DFT results

S hopping along Si⁴⁺-Se(for O)-S(for Si⁴⁺) in amorphous SiO2, model A (across 31: Si-O-Si 142°) by PET-MAD (a learned potential) -> defect formation energy relative to the atom in c-Si -0.527 eV, reaction energy of the hop 0.236 eV
Pb hopping along Si⁰-Ge(for Si³⁺)-O at a Si(001)/SiO2 interface, model A (entry 1: Si-Si 2.39 Å, Si-O-Si 118°) at +2.5% strain by PET-MAD (a learned potential) -> defect formation energy relative to the atom in c-Si 2.42 eV, reaction energy of the hop -1.10 eV
Si hopping along Si¹⁺-C(for Si¹⁺)-O at a Si(110)/SiO2 interface, model D (entry 51: Si-Si 2.46 Å, Si-O-Si 149°) by HSE -> defect formation energy relative to the atom in c-Si 0.623 eV, reaction energy of the hop -2.62 eV
Tl migration along O-Si⁴⁺-O at the Si(110)/SiO2 interface under -1.2% strain (model A, around site 40, Si-O-Si angles 160° and 117°) by PET-MAD (a learned potential) -> defect formation energy relative to the atom in c-Si 3.75 eV, reaction energy of the hop 1.01 eV
H hopping along Si⁰-Si¹⁺-O at a Si(111)/SiO2 interface, model E (entry 21: Si-Si 2.38 Å, Si-O-Si 127°) at -1.5% strain by PET-MAD (a learned potential) -> defect formation energy relative to the atom in c-Si -0.421 eV, activation barrier E_a for the diffusion jump 0.424 eV
site-to-site hopping of carbon along the Si⁰–Si²⁺–O linkage at the SiO2/Si(001) boundary (model A, entry 38, Si–Si bond of 2.34 Å, Si–O–Si bond angle of 143°) by PET-MAD (a learned potential) -> defect formation energy relative to the atom in c-Si 0.985 eV, reaction energy of the hop 3.74 eV
Si hopping along O-Si⁴⁺-O at a Si(001)/SiO2 interface, model A (around 31: Si-O-Si 161° and 148°) by r2SCAN (CP2K, relaxed) -> defect formation energy relative to the atom in c-Si 4.53 eV, reaction energy of the hop -0.936 eV
O→O hop of As across Si⁴⁺ at the (111) Si/SiO2 interface (model A, site 8, θ(Si–O–Si) = 131°, 117°) by HSE06 (VASP, on relaxed structures) -> defect formation energy relative to the atom in c-Si 3.78 eV, reaction energy of the hop -0.545 eV
Tl hopping along O-Si⁴⁺-CH2(for O) at a Si(110)/SiO2 interface, model A (around 29: Si-O-Si 143° and 157°) at -1.2% strain by PET-MAD (a learned potential) -> defect formation energy relative to the atom in c-Si -2.06 eV, reaction energy of the hop 4.83 eV
Pb migration along O-Si⁴⁺-O at the Si(110)/SiO2 interface under -0.1% strain (model A, around site 12, Si-O-Si angles 131° and 129°) by PET-MAD (a learned potential) -> defect formation energy relative to the atom in c-Si 2.08 eV, reaction energy of the hop 1.10 eV
O→O hop of B across Si⁴⁺ at the (111) Si/SiO2 interface (model A, site 5, θ(Si–O–Si) = 124°, 117°) by PET-MAD (a learned potential) -> defect formation energy relative to the atom in c-Si 2.29 eV, reaction energy of the hop 0.741 eV
Si(111)/SiO2 interface model D with As diffusing along CH2-Si(IV)-O around site 27 (one O replaced by CH2, Si-O-Si angles 148° and 131°) by PET-MAD (a learned potential) -> defect formation energy relative to the atom in c-Si 3.94 eV, reaction energy of the hop 1.54 eV
P diffusing along the O-Si(IV)-O linkage in vitreous SiO2 (model A, around site 130, Si-O-Si bridging angles 156° and 130°) by r2SCAN (CP2K, on a learned potential's structure) -> defect formation energy relative to the atom in c-Si 3.41 eV, reaction energy of the hop 1.76 eV
nitrogen jump along Si(IV)-O-Si(IV) in amorphous SiO2 model A (across bridge 1, Si-O-Si bond angle of 119°) by PET-MAD (a learned potential) -> defect formation energy relative to the atom in c-Si 3.52 eV, reaction energy of the hop 0.0618 eV
N hopping along Si³⁺-CH2(for O)-Si³⁺ at a rough Si(001)/SiO2 interface (across 21: Si-O-Si 146°) at +5.0% strain by PET-MAD (a learned potential) -> defect formation energy relative to the atom in c-Si -0.0851 eV, activation barrier E_a for the diffusion jump 0.969 eV
Ge hopping along Ge(for Si³⁺)-O-Si⁴⁺ at a Si(110)/SiO2 interface, model G (across 7: Si-O-Si 130°) at -9.0% strain by PET-MAD (a learned potential) -> defect formation energy relative to the atom in c-Si 1.76 eV, reaction energy of the hop 1.49 eV